## BiPdCa in Pnma, #62, (100) slab, d_slab = 14.8 Å
r2SCAN+SOC results
remark: doubtful: it includes the strain energy of another functional's geometry
surface energy: 0.84 J/m^2

## Ru3TaSi2 in P4/mmm, #123, (110) slab, d_slab = 8.2 Å
r2SCAN results
average DOS within approximately ±0.2 eV of the Fermi level: 0.488 states/eV per atom

## Cu2InAlTe4 in I-42m, (100) surface, 15.2 Å film
HSE06 results
average nearest-neighbor distance ⟨dNN⟩: 2.614 Å
separation of the film's two opposite outermost atomic planes: 15.10 Å
minimum interatomic distance: 2.530 Å

## Ga5InBAs7 in R3m, #160
PBEsol results
Hill shear modulus: 40.58 GPa
Young's modulus E in the Hill approximation: 102.2 GPa
elastic constant C11: 124.7 GPa
elastic constant C12: 44.87 GPa
elastic constant C13: 35.88 GPa

## IrNaS2 in P-3m1, #164, neutral iridium vacancy defect (Vac_Ir), 36-site supercell, all Δμ = 0 relative to the elemental phases
r2SCAN results
E_f: 2.65 eV

## Al8CaSr3 in P3m1, #156, neutral interstitial nitrogen atom (N_i), 36-site supercell, all Δμ = 0 relative to the elemental phases
HSE06 results
remark: doubtful: it includes the strain energy of another functional's geometry
E_f: -0.67 eV

## CuNiCo2 in R3m, #160, (11-20) slab, d_slab = 4.9 Å
PBEsol results
surface energy: 2.61 J/m^2

## Pd11V in Cmmm, #65
PBEsol results
atomic volume: 14.3 Å3/atom

## MoZrN2 in R-3, #148
optB88-vdW results
average DOS within approximately ±0.4 eV of the Fermi level: 0.328 states/eV per atom

## Nb2CSSe in P3m1, #156, 2D form, 3 ML
LDA results
average DOS within approximately ±0.2 eV of the Fermi level: 0.236 states/eV per atom

## wurtz-stannite CdAg2SiS4, nickel dopant on a cadmium site (Ni_Cd), substitution level 1/4
r2SCAN results
total spin moment ms of the cell: 2 Bohr magnetons
highest spin magnetic moment among all atomic sites: 1.431 Bohr magnetons

## In5TiZr4 in P4/mmm, #123, (110) slab, d_slab = 6.5 Å
r2SCAN results
vacuum work function: 3.95 eV

## Ga3As2N in Cmc21, #36
r2SCAN results
calculated energy gap: 1.12 eV

## PtNb2 in I4/mcm, #140, (101) slab, d_slab = 8.0 Å
HSE06 results
calculated energy gap: 0.00 eV
lab value: bulk PtNb2 (P42/mnm): band gap = 0 eV (a metal, no gap)

## SiC (carborundum) in P42/mnm, #136
N12 results
bulk modulus B0: 218 GPa
lab value: SiC (phase not stated): bulk modulus = 221 GPa

## Ga3AlP2As2 in I4/mmm, #139
vdW-DF3-opt2 results
average DOS within approximately ±0.4 eV of the Fermi level: 0.486 states/eV per atom